Simulation summary

Task: estimate the r2SCAN result for Sc2Fe2GeSiB (Cm).
Answer: calculated band gap 0.00 eV

Q: What does r2SCAN give for trigonal Ba3MgRu2O9 (P-3m1)?
A: The distance to the next valence band of its spin is 0.03 eV.

Task: estimate the r²SCAN+rVV10 shifted to the HSE06 gap result for rhombohedral Ca2SCl2 (R-3m).
Answer: onset of direct absorption at 1 per μm 5.43 eV, calculated onset above band gap 0.57 eV, onset of direct absorption at 10 per μm 5.46 eV, direct absorption at 589 nm 0.00 per μm and efficiency of an ideal solar cell 0.5 μm thick by direct absorption 0.0 %

Q: What does r2SCAN give for monoclinic Pd2PtSb4 (C2/m)?
A: The formation energy is -0.39 eV/atom.

Task: estimate the r²SCAN+rVV10 result for monoclinic Cs6H2ClF3 (C2/m).
Answer: volume 30.4 Å³/atom

Task: estimate the r2SCAN result for monoclinic ZrAgAu (P21/m).
Answer: sizes of spin moments (with spin-orbit coupling, Zr) 0.29 μB

Q: What does r²SCAN+U give for rhombohedral cesium hexafluorouranate(V) (CsUF6) (R-3)?
A: The other spins edge below the valence band top is 2.16 eV and the other spins edge above the conduction band bottom is 0.05 eV.

Q: What does r2SCAN give for Nd2Ta2O7Cl2 (C2/m)?
A: The elastic constant (C46) is 2.9 GPa.